At the DFT-r2SCAN level, the (012) surface of ordered Li2Mg0.5Hg0.5 (#11) shows a surface energy of 0.65 J/m2.